Calculated properties

near-interfacial V_O defect containing 2 added H atoms, a-HfO2 on a-InGa3Zn2O8, in the amorphous HfO2, 0.1 Å away from interface 2
functional: TASK
remark: one site in one model; shallow levels aren't counted; the passivant doesn't stay bonded at the defect; includes a wider rearrangement of the stack
stable charge with the Fermi level at the VBM of amorphous InGa3Zn2O8: 4 e
stable charge with the Fermi level at the CBM of amorphous InGa3Zn2O8: 2 e

oxygen vacancy with incorporated nitrogen near the interface between amorphous Al2O3 and the amorphous InGa3Zn2O8 beneath it, in the amorphous Al2O3, 1.2 Å away from interface 1
functional: TASK
remark: one site in one model; shallow levels aren't counted; includes a wider rearrangement of the stack; a charge that is stable in HSE06 wasn't tried in r2SCAN
stable charge with the Fermi level at the VBM of amorphous InGa3Zn2O8: 3 e
stable charge with the Fermi level at the CBM of amorphous InGa3Zn2O8: -1 e